DFT results

initially bare (110)-oriented rutile SnO2 after a surface uptake of 7.0 × 10¹⁴ HBr/cm², 1.29 nm² surface cell
functional: r2SCAN+rVV10
remark: a rebuilt layer, which a real surface needn't reach; from a provisional projection; sensitive to the slab's thickness
initial mean ICOHP of intact O–Sn backbonds, surface O later bonded to 1 added H: -6.07 eV
mean ICOHP of remaining oxygen–tin back bonds after the modification at surface O attached to 1 added H: -4.91 eV